Relaxed structures from a DFT study of interstitial O near the interface of HfO2/SiO2 on Si0.75Ge0.25(001) strained to Si

They can include metastable forms and reference structures, such as a clean host or a free molecule. Learned potentials proposed many of the starting structures, and made any amorphous part.

A periodic cell (Ge22H4Hf33O131Si100, charge -2), relaxed in HSE06:
290
Lattice="10.8885 0 0 0 10.8885 0 1.0626 -0.3853 38.1647" pbc="T T T"
O 2.897 2.747 0.165
Si 4.095 3.852 0.248
O 8.364 8.123 0.203
Si 9.525 9.258 0.21
Si 2.045 7.05 0.286
Si 4.125 9.38 0.298
Si 1.649 1.728 0.364
Si 7.248 6.973 0.427
Si 7.541 1.786 0.506
Si 9.184 3.548 0.521
Si 0.299 8.127 1.504
Ge 2.885 0.04 1.568
Si 8.569 0.038 1.645
Si 5.729 2.768 1.633
Si 3.114 5.502 1.643
Ge 5.636 8.171 1.657
Ge 0.113 2.735 1.793
Ge 8.349 5.373 1.754
Si 4.355 1.36 2.953
Ge 1.611 4.201 3.003
Si 9.869 6.774 2.963
Si 1.574 9.499 2.982
Ge 7.077 9.604 2.981
Si 4.383 6.787 3.122
Si 9.815 1.269 3.192
Si 6.967 4.075 3.156
Ge 8.462 8.141 4.347
Si 5.672 0.027 4.383
Ge 2.987 2.722 4.359
Si 8.401 2.695 4.435
Si 0.256 5.492 4.438
Si 2.966 8.182 4.377
Si 5.702 5.457 4.524
Si 0.316 10.82 4.477
Si 1.648 1.347 5.802
Si 7.035 1.348 5.757
Si 4.314 4.085 5.788
Si 9.795 4.074 5.778
Si 1.624 6.832 5.754
Si 7.102 6.812 5.823
Si 4.346 9.529 5.768
Si 9.802 9.495 5.776
Ge 8.419 -0.019 7.131
Ge 5.671 2.697 7.142
Si 3.029 0.023 7.159
Si 0.271 2.71 7.153
Si 8.471 5.45 7.163
Ge 2.963 5.462 7.159
Ge 0.242 8.123 7.168
Si 5.72 8.176 7.16
Si 9.803 1.343 8.517
Si 1.604 4.079 8.541
Ge 7.066 4.095 8.532
Si 4.384 6.796 8.535
Ge 1.639 9.54 8.531
Si 4.356 1.346 8.58
Si 9.789 6.768 8.591
Si 7.075 9.511 8.555
Si 5.758 0.005 9.92
Si 11.105 -0.028 9.892
Ge 8.425 2.671 9.938
Si 3.014 2.772 9.887
Si 5.7 5.445 9.928
Si 11.157 5.415 9.941
Ge 3.033 8.15 9.946
Si 8.429 8.154 9.926
Si 1.621 1.366 11.104
Si 4.38 4.09 11.338
Si 9.767 4.08 11.277
Si 1.632 6.772 11.307
Si 7.058 6.799 11.268
Si 4.451 9.534 11.274
Si 9.771 9.507 11.328
Si 7.067 1.315 11.385
Ge 3.034 0.087 12.479
Ge 11.124 2.615 12.523
Si 5.73 2.713 12.745
Ge 8.393 5.439 12.681
Si 3.054 5.509 12.682
Si 11.168 8.139 12.658
Ge 5.766 8.16 12.728
Si 8.411 -0.065 12.764
Ge 1.646 4.026 13.843
Si 1.727 9.559 13.83
Si 9.832 1.269 14.036
Si 4.363 1.307 14.05
Si 9.822 6.797 14.053
Si 7.039 4.078 14.16
Si 4.319 6.885 14.162
Ge 7.136 9.477 14.323
Si 2.708 2.462 15.216
Si 10.999 5.15 15.197
Si 0.615 0.12 15.255
Si 8.764 2.911 15.291
Si 3.374 8.771 15.294
Si 5.165 10.399 15.346
Si 5.892 5.736 15.466
Si 8.348 7.777 15.611
O 1.628 1.329 15.662
O 9.9 4.024 15.711
O 7.136 6.72 15.846
H 0.929 5.746 16.266
O 8.209 2.14 16.608
O 3.099 3.246 16.567
O 11.276 10.178 16.642
H 5.39 -0.07 16.756
O 2.649 8.715 16.773
O 5.137 5.445 16.872
O 9.031 7.999 17.073
Si 1.389 9.322 17.626
O 6.548 3.609 17.902
O 10.145 5.764 17.934
Si 7.863 2.683 18.108
Si 2.635 3.312 18.126
O 1.119 3.911 18.232
Si 9.986 7.344 18.241
O 0.535 8.071 18.16
Si 5.368 4.651 18.273
O 9.246 3.402 18.591
O 2.647 1.83 18.716
O 3.893 4.143 18.752
Si 10.531 4.412 18.765
O 1.944 10.223 18.826
O 7.352 1.513 19.047
O 5.999 5.549 19.447
Si 1.991 0.72 19.693
O 9.38 7.477 19.712
O 11.347 1.184 19.988
O 10.649 4.746 20.312
O 6.509 10.225 20.268
Si 7.364 0.707 20.47
O 8.958 0.399 20.629
O 2.814 0.601 21.04
Si 6.244 5.336 21.042
Si 10.294 1.048 21.2
Si 9.423 7.822 21.298
O 7.769 4.958 21.489
O 5.22 4.183 21.566
O 10.363 9.018 21.632
O 6.841 1.581 21.705
O 7.889 8.018 21.72
O 3.253 5.874 21.846
O 5.957 6.706 21.805
Hf 6.136 9.062 21.807
O 10.015 2.471 21.989
Hf 9.738 4.487 22.02
O 4.162 8.439 22.238
O 2.828 3.231 22.337
O 1.584 7.803 22.305
Si 3.857 4.457 22.375
O 9.686 6.593 22.39
O 10.916 0.312 22.494
Si 3.054 7.309 22.567
O 4.924 -0.224 22.842
Hf 3.191 1.057 22.944
O 7.357 10.08 22.976
O 11.286 4.748 23.293
Hf 7.564 6.57 23.306
Hf 11.509 9.287 23.267
O 2.427 10.057 23.539
Hf 6.597 0.859 23.599
O 1.551 1.865 23.864
O 4.804 2.108 23.86
O 3.812 4.706 24.022
O 6.441 5.031 24.037
Hf 10.423 1.587 24.104
O 8.415 2.073 24.132
O 8.844 4.842 24.055
O 5.905 7.671 24.2
Hf 1.865 3.834 24.348
O 3.308 7.276 24.256
Hf 4.314 9.308 24.334
Hf 10.396 6.083 24.776
O 8.641 7.404 24.849
O 11.403 7.889 24.808
O 10.625 -0.212 24.921
Hf 5.045 6.029 25.144
Hf 7.475 3.619 25.169
O 5.943 10.215 25.206
O 3.561 0.414 25.303
O 10.986 3.096 25.445
O 1.325 5.535 25.573
O 6.6 1.7 25.697
Hf 4.536 2.235 25.856
O 2.689 3.049 26.09
O 5.571 4.061 26.162
Hf 2.09 7.355 26.156
O 3.615 8.816 26.238
O 6.635 6.342 26.534
O 8.56 9.787 26.606
O 3.714 6.079 26.677
O 9.75 6.054 26.689
Hf 8.254 7.618 26.837
Hf 6.775 -0.196 26.9
Hf 10.467 10.449 26.938
O 1.393 0.81 27.11
O 7.965 3.791 27.082
O 1.221 9.162 27.057
Hf 2.982 10.535 27.088
O 9.878 1.482 27.225
Hf 0.899 2.748 27.298
O 4.687 0.921 27.55
O 6.515 8.858 27.762
Hf 6.465 4.94 28.04
O 9.938 7.987 28.126
O 1.845 6.898 28.228
O 7.228 1.17 28.381
O 10.353 3.95 28.369
Hf 8.829 2.534 28.533
O 2.194 3.82 28.5
Hf 3.332 5.507 28.626
O 4.855 3.711 28.683
O 8.012 6.176 28.691
Hf 9.938 5.92 28.793
O 5.17 6.427 29.024
Hf 11.67 8.551 29.121
O 2.721 9.711 29.069
O 10.562 10.356 29.057
Hf 5.553 1.898 29.347
Hf 5.767 8.347 29.546
O 0.886 1.905 29.595
O 7.251 3.488 29.587
O 5.365 10.475 29.839
O 3.696 1.506 30.092
O 10.973 6.982 30.27
O 9.213 1.871 30.443
Hf 2.351 2.997 30.355
O 2.861 5.147 30.548
O 7.362 8.218 30.574
Hf 10.854 0.509 30.744
Hf 3.572 10.359 30.691
O 9.508 4.594 30.998
O 4.403 8.479 31.089
O 0.876 9.371 31.059
O 5.842 2.472 31.432
Hf 7.901 3.239 31.537
O 1.933 0.831 31.81
O 1.076 3.688 31.858
Si 7.694 8.433 32.128
O 3.52 3.416 32.231
Si 10.58 4.468 32.169
O 7.066 4.923 32.283
Hf 11.131 7.858 32.263
O 2.379 7.227 32.442
O 9.148 7.881 32.425
O 9.869 0.114 32.471
O 7.442 9.98 32.512
Hf 2.5 5.199 32.595
Si 4.821 2.607 32.687
O 11.228 5.811 32.78
O 7.817 1.743 32.858
O 3.233 9.848 32.913
O 6.502 7.607 32.964
Si 8.402 0.271 33.1
O 4.231 1.154 33.121
O 4.736 5.961 33.138
Hf 4.054 7.959 33.106
Si 2.739 0.475 33.178
O 9.843 3.558 33.327
Si 6.38 5.953 33.272
O 5.426 3.316 34.038
O 11.206 8.685 34.104
O 1.928 0.779 34.514
O 2.435 5.192 34.584
O 8.274 0.063 34.734
O 7.201 5.847 34.694
Si 10.021 3.421 34.955
O 3.431 7.611 35.004
O 11.539 2.876 35.347
O 8.841 2.484 35.52
Si 5.129 2.785 35.549
O 9.644 4.89 35.514
O 9.286 7.446 35.459
Si 10.787 8.113 35.526
Si 1.982 1.938 35.638
O 3.509 2.523 35.573
Si 8.501 6.047 35.642
Si 2.463 6.442 35.589
Si 7.83 1.232 35.739
O 6.222 1.571 35.711
O 11.852 6.971 35.941
O 5.468 3.769 36.82
O 10.834 9.19 36.792
O 1.911 1.22 37.1
O 2.885 5.858 37.07
O 7.878 5.988 37.152
O 8.124 0.743 37.254
H 5.845 9.57 37.265
H 10.764 3.624 37.39
O 4.07 7.903 38.007

A periodic cell (Ge22H4Hf33O131Si100, charge +1, net moment 1 μB), relaxed in HSE06:
290
Lattice="10.8885 0 0 0 10.8885 0 1.0626 -0.3853 38.1647" pbc="T T T"
O 2.846 2.775 0.128
Si 4.053 3.868 0.216
O 8.318 8.15 0.17
Si 9.485 9.278 0.19
Si 1.601 1.755 0.329
Si 2.006 7.07 0.278
Si 4.073 9.407 0.262
Si 7.215 6.99 0.393
Si 7.505 1.809 0.481
Si 9.142 3.576 0.479
Si 0.254 8.15 1.496
Ge 2.837 0.066 1.552
Si 8.525 0.064 1.631
Si 5.684 2.788 1.609
Si 3.077 5.521 1.631
Ge 5.59 8.197 1.625
Ge 8.313 5.395 1.739
Ge 0.063 2.768 1.771
Si 4.301 1.393 2.926
Si 9.818 6.804 2.942
Ge 7.022 9.634 2.949
Ge 1.56 4.233 2.975
Si 1.518 9.535 2.963
Si 6.914 4.106 3.127
Si 4.333 6.823 3.097
Si 9.762 1.306 3.171
Ge 8.405 8.177 4.339
Si 5.615 0.059 4.371
Si 8.341 2.731 4.418
Ge 2.933 2.755 4.352
Si 0.199 5.521 4.432
Si 2.91 8.217 4.359
Si 0.26 -0.029 4.461
Si 5.65 5.493 4.498
Si 6.973 1.387 5.738
Si 1.566 6.874 5.736
Si 4.281 9.566 5.75
Si 1.585 1.386 5.786
Si 4.261 4.13 5.763
Si 9.73 4.109 5.759
Si 7.035 6.85 5.799
Si 9.742 9.539 5.756
Ge 8.354 0.024 7.126
Si 2.963 0.064 7.148
Si 0.202 2.747 7.141
Ge 5.608 2.741 7.137
Ge 2.907 5.502 7.148
Si 8.407 5.496 7.14
Si 5.651 8.213 7.146
Ge 11.067 8.171 7.164
Si 9.735 1.388 8.511
Si 1.534 4.125 8.513
Ge 7.006 4.149 8.51
Si 4.313 6.845 8.527
Ge 1.57 9.596 8.527
Si 6.998 9.554 8.531
Si 4.281 1.392 8.565
Si 9.707 6.821 8.57
Si 5.679 0.044 9.9
Si 11.028 0.022 9.912
Ge 8.359 2.728 9.935
Si 2.92 2.811 9.874
Si 5.642 5.496 9.919
Si 11.088 5.47 9.904
Si 8.353 8.216 9.915
Ge 2.954 8.202 9.951
Si 1.531 1.425 11.13
Si 6.995 1.351 11.348
Si 4.298 4.135 11.29
Si 9.728 4.135 11.25
Si 1.525 6.834 11.292
Si 6.98 6.873 11.256
Si 4.377 9.581 11.273
Si 9.683 9.56 11.341
Ge 2.942 0.124 12.5
Ge 11.033 2.684 12.589
Ge 8.364 5.52 12.637
Si 2.98 5.562 12.624
Si 5.604 2.706 12.684
Si 11.047 8.169 12.689
Si 8.348 0.038 12.778
Ge 5.703 8.224 12.758
Ge 1.615 4.114 13.834
Si 1.603 9.609 13.835
Si 6.967 4.109 13.95
Si 4.27 1.342 14.071
Si 9.695 1.402 14.1
Si 9.715 6.832 14.127
Si 4.161 6.983 14.09
Ge 7.057 9.594 14.321
Si 2.636 2.537 15.229
Si 11.019 5.232 15.237
Si 0.499 0.229 15.303
Si 3.236 8.802 15.348
Si 5.058 10.434 15.385
Si 8.212 7.897 15.644
O 1.56 1.398 15.682
Si 8.526 3.514 15.686
O 10.104 3.949 15.737
O 6.813 7.043 15.757
Si 6.518 5.448 15.867
H 0.887 5.878 16.331
O 7.895 4.839 16.507
O 3.032 3.31 16.588
O 8.143 2.279 16.682
O 11.185 10.267 16.684
H 5.292 -0.023 16.791
O 2.445 8.657 16.79
O 5.299 5.244 16.912
O 8.853 8.01 17.147
Si 1.255 9.371 17.666
Si 2.567 3.367 18.14
Si 7.855 2.649 18.248
O 10.086 5.89 18.187
O 6.372 3.315 18.345
O 1.049 3.947 18.257
O 11.191 8.26 18.337
Si 5.322 4.541 18.377
Si 9.784 7.464 18.38
O 2.671 1.883 18.739
O 9.212 3.447 18.709
O 3.785 4.226 18.802
O 1.965 10.253 18.81
Si 10.496 4.462 18.854
O 7.625 1.308 19.079
O 5.961 5.519 19.493
Si 2.065 0.733 19.682
O 9.037 7.707 19.817
O 11.443 1.218 20.047
O 6.702 9.979 20.147
Si 7.578 0.44 20.427
O 10.73 4.698 20.418
O 9.157 0.147 20.706
O 2.932 0.543 21.019
Si 6.398 5.124 21.008
Si 10.42 0.966 21.247
O 7.835 4.464 21.283
Si 9.213 7.934 21.419
Hf 6.014 8.724 21.482
O 5.283 4.1 21.619
O 6.394 6.597 21.701
O 7.067 1.158 21.771
O 10.374 8.89 21.811
O 3.261 5.707 21.852
Hf 9.722 4.404 22.026
O 10.06 2.352 22.081
O 4.165 8.173 22.051
O 7.868 8.499 22.233
O 2.849 3.101 22.341
O 9.328 6.516 22.252
O 1.573 7.654 22.331
Si 3.891 4.315 22.375
O 11.12 0.235 22.512
Si 3.032 7.138 22.551
O 5.436 10.2 22.742
Hf 3.132 0.99 22.939
O 11.29 4.761 23.335
Hf 0.724 9.186 23.313
Hf 7.594 6.587 23.517
O 2.623 9.91 23.453
Hf 6.589 0.804 23.672
O 4.893 1.88 23.728
O 1.606 1.779 23.919
O 3.853 4.541 24.03
O 6.482 4.958 24.005
Hf 10.456 1.497 24.131
O 8.868 4.819 24.13
O 8.42 1.935 24.163
O 3.366 7.16 24.222
O 5.893 7.563 24.224
Hf 4.462 9.15 24.301
Hf 1.854 3.789 24.361
O 11.482 7.781 24.843
Hf 10.441 5.989 24.912
O 10.652 10.563 24.905
O 8.75 7.399 24.964
O 6.233 10.117 25.056
O 3.721 0.288 25.242
Hf 7.51 3.557 25.189
Hf 5.052 5.87 25.164
O 11.01 3.021 25.436
O 1.389 5.438 25.642
O 6.581 1.636 25.682
Hf 4.543 2.147 25.863
O 2.723 2.966 26.078
O 5.596 3.962 26.113
Hf 2.172 7.274 26.188
O 3.721 8.733 26.199
O 6.709 6.228 26.5
O 3.77 5.982 26.686
O 8.62 9.723 26.69
O 9.798 5.951 26.786
Hf 6.841 10.604 26.913
O 1.464 0.73 27.031
Hf 8.313 7.54 26.956
O 1.294 9.08 27.045
Hf 10.538 10.383 26.959
O 7.996 3.711 27.083
Hf 3.031 10.433 27.078
O 9.936 1.41 27.21
Hf 0.947 2.669 27.334
O 4.698 0.871 27.516
O 6.513 8.787 27.727
Hf 6.52 4.879 28.066
O 1.955 6.86 28.243
O 9.989 7.893 28.191
O 7.266 1.099 28.345
O 10.394 3.868 28.376
Hf 8.88 2.454 28.543
O 2.245 3.748 28.498
O 4.912 3.652 28.651
Hf 3.394 5.426 28.665
O 8.035 6.132 28.718
Hf 9.967 5.814 28.914
O 5.229 6.362 29.02
O 2.782 9.675 29.042
O 10.629 10.286 29.04
Hf 0.845 8.47 29.141
Hf 5.599 1.842 29.359
O 0.929 1.825 29.532
O 7.303 3.42 29.575
Hf 5.779 8.299 29.553
O 5.409 10.446 29.814
O 3.739 1.469 30.072
O 11.073 6.899 30.286
O 9.27 1.829 30.439
Hf 2.363 2.929 30.372
O 7.393 8.19 30.537
O 2.902 5.069 30.552
Hf 10.898 0.445 30.747
Hf 3.615 10.328 30.685
O 9.548 4.608 30.922
O 4.424 8.445 31.065
O 0.918 9.32 31.051
O 5.863 2.452 31.411
Hf 7.933 3.197 31.556
O 1.956 0.809 31.774
O 1.07 3.648 31.833
Si 10.591 4.457 32.131
Si 7.724 8.376 32.102
O 3.515 3.348 32.234
O 7.084 4.883 32.249
Hf 11.168 7.823 32.291
O 9.889 0.059 32.449
O 2.406 7.176 32.428
O 9.18 7.813 32.372
O 7.473 9.917 32.495
Hf 2.522 5.15 32.615
Si 4.838 2.561 32.672
O 7.824 1.674 32.814
O 11.248 5.772 32.784
O 6.516 7.554 32.913
O 3.23 9.805 32.872
Si 8.421 0.212 33.09
O 4.262 1.089 33.066
O 4.742 5.915 33.112
Hf 4.07 7.917 33.113
Si 2.756 0.437 33.157
O 9.782 3.549 33.244
Si 6.389 5.906 33.246
O 5.439 3.282 34.01
O 11.209 8.679 34.092
O 1.933 0.751 34.476
O 2.443 5.169 34.587
O 8.273 0.032 34.719
O 7.2 5.815 34.664
Si 9.991 3.401 34.892
O 3.435 7.583 34.984
O 11.515 2.854 35.248
O 8.809 2.47 35.445
O 9.639 4.874 35.447
O 9.28 7.433 35.419
O 3.495 2.504 35.513
Si 5.118 2.762 35.527
Si 10.776 8.106 35.517
Si 1.963 1.93 35.589
Si 8.5 6.03 35.612
Si 2.455 6.426 35.59
Si 7.813 1.211 35.711
O 6.203 1.542 35.679
O 11.844 6.963 35.911
O 5.446 3.759 36.785
O 10.817 9.189 36.769
O 1.869 1.244 37.06
O 2.864 5.856 37.069
O 7.88 5.974 37.118
O 8.114 0.753 37.228
H 5.783 9.597 37.222
H 10.719 3.643 37.341
O 4.015 7.929 37.983

A periodic cell (Ge22H4Hf33O130Si100), relaxed in r2SCAN:
289
Lattice="10.8885 0 0 0 10.8885 0 1.0626 -0.3853 38.1647" pbc="T T T"
O 2.899 2.718 0.183
Si 4.092 3.831 0.219
Si 2.039 7.009 0.246
O 8.369 8.092 0.227
Si 9.522 9.236 0.183
Si 1.634 1.712 0.323
Si 4.134 9.35 0.284
Si 7.247 6.941 0.395
Si 7.54 1.759 0.454
Si 9.194 3.524 0.482
Si 0.298 8.092 1.501
Ge 2.873 0.006 1.564
Si 8.55 0.011 1.641
Si 5.73 2.731 1.623
Si 3.096 5.464 1.646
Ge 5.636 8.134 1.668
Ge 0.099 2.699 1.799
Ge 8.344 5.328 1.75
Si 4.349 1.32 2.937
Si 9.862 6.731 2.947
Ge 1.604 4.153 2.999
Si 1.567 9.459 2.98
Ge 7.074 9.563 2.978
Si 4.37 6.746 3.119
Si 9.8 1.231 3.194
Si 6.964 4.03 3.155
Si 5.657 -0.022 4.404
Ge 2.979 2.67 4.384
Si 2.953 8.134 4.398
Ge 8.454 8.09 4.37
Si 8.386 2.647 4.464
Si 0.234 5.435 4.458
Si 5.687 5.405 4.534
Si 0.299 10.772 4.488
Si 1.635 1.289 5.818
Si 7.022 1.288 5.783
Si 4.309 4.028 5.806
Si 9.782 4.017 5.806
Si 1.613 6.769 5.771
Si 7.089 6.753 5.836
Si 9.795 9.437 5.793
Si 4.335 9.473 5.789
Si 3.01 -0.041 7.197
Si 0.258 2.645 7.193
Ge 5.651 2.631 7.19
Ge 2.948 5.391 7.201
Si 8.45 5.388 7.203
Ge 0.226 8.057 7.208
Si 5.707 8.111 7.196
Ge 8.401 10.796 7.176
Si 4.335 1.274 8.626
Si 9.789 1.268 8.551
Si 1.595 4.004 8.585
Ge 7.048 4.026 8.569
Si 4.372 6.726 8.568
Si 9.772 6.699 8.631
Si 7.061 9.432 8.601
Ge 1.625 9.471 8.565
Si 5.738 -0.077 9.979
Ge 8.402 2.589 9.991
Si 2.988 2.689 9.962
Si 11.143 5.338 9.993
Si 5.679 5.365 9.994
Ge 3.011 8.073 9.997
Si 8.41 8.07 9.996
Si 11.085 10.779 9.956
Si 1.59 1.278 11.182
Si 9.753 3.987 11.317
Si 7.047 6.698 11.338
Si 4.431 9.441 11.326
Si 7.052 1.229 11.44
Si 4.362 4.005 11.408
Si 1.619 6.692 11.359
Si 9.756 9.42 11.397
Ge 3.009 -0.008 12.57
Ge 11.069 2.513 12.629
Si 11.149 8.038 12.74
Si 5.723 2.624 12.821
Ge 8.386 5.316 12.772
Si 3.019 5.419 12.76
Ge 5.734 8.054 12.809
Si 8.393 10.739 12.841
Ge 1.583 3.953 13.902
Si 1.712 9.453 13.908
Si 4.343 1.23 14.122
Si 9.81 6.674 14.13
Si 9.782 1.172 14.163
Si 4.298 6.771 14.25
Si 7.061 3.94 14.253
Ge 7.104 9.39 14.371
Si 2.674 2.411 15.286
Si 10.967 5.034 15.35
Si 0.605 0.026 15.353
Si 3.366 8.681 15.391
Si 5.156 10.329 15.433
Si 8.721 2.762 15.545
Si 5.899 5.592 15.543
O 1.613 1.252 15.714
Si 8.321 7.686 15.664
O 9.891 3.881 15.848
O 7.105 6.631 15.901
H 0.96 5.642 16.359
O 3.037 3.26 16.594
O 11.276 10.085 16.727
H 5.403 -0.149 16.841
O 8.149 2.013 16.86
O 5.202 5.165 16.918
O 2.656 8.636 16.863
O 9.031 7.953 17.089
Si 1.383 9.224 17.73
O 10.065 5.676 17.922
Si 2.575 3.259 18.173
O 6.388 3.263 18.231
O 0.535 7.944 18.189
O 1.042 3.814 18.265
Si 9.962 7.258 18.27
Si 5.331 4.478 18.402
Si 7.806 2.454 18.462
O 2.657 1.73 18.634
O 9.18 3.345 18.756
O 3.801 4.105 18.833
Si 10.473 4.36 18.836
O 1.93 10.137 18.914
O 6.005 5.512 19.424
Si 2.009 0.69 19.703
O 9.327 7.441 19.709
O 11.387 1.226 19.959
O 6.536 10.445 20.122
Si 7.415 0.929 20.336
O 10.679 4.837 20.33
O 8.989 0.512 20.504
O 2.851 0.635 21.036
Si 6.271 5.368 21.036
Si 10.315 1.119 21.162
Si 9.426 7.889 21.276
O 7.801 4.988 21.454
O 10.415 9.074 21.512
O 6.89 1.756 21.61
O 5.243 4.217 21.563
O 7.896 8.149 21.689
Hf 6.177 9.255 21.684
O 3.303 5.939 21.795
O 5.996 6.761 21.755
O 10.048 2.544 21.943
Hf 9.74 4.547 22.035
O 1.644 7.885 22.214
O 4.232 8.522 22.177
O 2.83 3.294 22.304
Si 3.87 4.516 22.352
O 9.679 6.683 22.386
O 10.896 0.359 22.459
Si 3.114 7.386 22.5
O 4.964 -0.12 22.765
Hf 3.211 1.138 22.942
O 7.403 10.243 22.854
Hf 0.658 9.338 23.19
O 11.311 4.845 23.269
Hf 7.558 6.68 23.281
Hf 6.624 1 23.532
O 2.452 10.119 23.495
O 1.549 1.927 23.834
O 4.832 2.206 23.819
O 3.816 4.772 23.999
O 8.86 4.927 24.041
O 6.456 5.112 23.996
Hf 10.432 1.638 24.085
O 8.431 2.172 24.072
O 3.344 7.348 24.194
O 5.934 7.751 24.186
Hf 1.87 3.907 24.322
Hf 4.37 9.377 24.267
O 11.438 7.956 24.738
Hf 10.409 6.166 24.753
O 8.656 7.503 24.827
O 10.642 -0.162 24.885
Hf 7.498 3.71 25.146
Hf 5.06 6.103 25.111
O 5.997 10.31 25.109
O 3.589 0.501 25.233
O 10.987 3.169 25.415
O 1.339 5.607 25.558
O 6.626 1.785 25.656
Hf 4.561 2.323 25.828
O 2.704 3.114 26.059
O 5.585 4.141 26.13
Hf 2.117 7.431 26.102
O 3.655 8.891 26.172
O 6.655 6.404 26.508
O 3.73 6.151 26.638
O 8.573 9.854 26.57
O 9.755 6.116 26.662
Hf 6.792 -0.125 26.838
Hf 8.262 7.692 26.809
Hf 10.482 10.5 26.897
O 1.242 9.219 27.003
Hf 3.005 10.605 27.022
O 1.409 0.873 27.062
O 7.983 3.857 27.061
O 9.885 1.537 27.178
Hf 0.91 2.81 27.26
O 4.705 0.976 27.502
O 6.507 8.93 27.709
Hf 6.473 5.001 28.019
O 9.949 8.058 28.096
O 1.858 6.965 28.188
O 7.242 1.22 28.34
O 10.364 4.006 28.343
Hf 8.842 2.586 28.495
O 2.202 3.888 28.461
O 4.86 3.755 28.645
Hf 3.337 5.577 28.583
O 8.021 6.228 28.682
Hf 9.945 5.974 28.762
O 5.18 6.485 28.99
O 2.746 9.765 29.004
O 10.587 10.418 29.024
Hf 11.692 8.607 29.078
Hf 5.566 1.943 29.311
Hf 5.77 8.411 29.497
O 0.9 1.963 29.551
O 7.256 3.534 29.56
O 5.371 10.532 29.819
O 3.7 1.554 30.054
O 10.988 7.04 30.244
Hf 2.366 3.054 30.306
O 9.229 1.92 30.419
O 2.875 5.22 30.514
O 7.367 8.259 30.526
Hf 3.563 10.404 30.643
Hf 10.873 0.568 30.706
O 9.507 4.654 30.962
O 0.929 9.425 31.024
O 4.402 8.52 31.056
O 5.856 2.501 31.405
Hf 7.913 3.278 31.499
O 1.941 0.891 31.782
O 1.082 3.741 31.815
Si 10.585 4.524 32.129
Si 7.694 8.476 32.081
O 3.533 3.465 32.194
Hf 11.137 7.912 32.21
O 7.068 4.958 32.252
O 9.884 0.139 32.434
O 2.374 7.279 32.421
O 9.152 7.932 32.398
Hf 2.508 5.248 32.544
O 7.435 10.027 32.462
Si 4.83 2.652 32.652
O 11.225 5.865 32.761
O 7.833 1.789 32.851
O 6.504 7.648 32.928
O 3.236 9.892 32.897
Si 8.412 0.305 33.051
Si 2.745 0.521 33.146
O 4.235 1.212 33.127
O 4.725 5.997 33.1
Hf 4.056 8.009 33.06
Si 6.371 5.994 33.226
O 9.847 3.599 33.29
O 5.431 3.365 34.017
O 11.217 8.715 34.084
O 1.926 0.811 34.489
O 2.428 5.195 34.55
O 8.288 0.077 34.694
O 7.187 5.878 34.666
Si 10.018 3.451 34.91
O 3.436 7.628 34.991
O 11.536 2.915 35.334
O 8.85 2.509 35.513
Si 5.132 2.808 35.508
O 9.643 4.914 35.499
Si 2.463 6.451 35.541
O 9.279 7.472 35.459
Si 10.792 8.121 35.487
Si 1.978 1.976 35.598
O 3.51 2.554 35.584
Si 8.494 6.066 35.596
Si 7.835 1.249 35.683
O 6.226 1.595 35.691
O 11.855 6.985 35.939
O 5.468 3.777 36.814
O 10.826 9.194 36.785
O 2.881 5.833 37.034
O 1.888 1.248 37.076
O 7.867 5.983 37.125
O 8.121 0.73 37.211
H 5.862 9.543 37.258
H 10.811 3.631 37.379
O 4.087 7.86 38.018
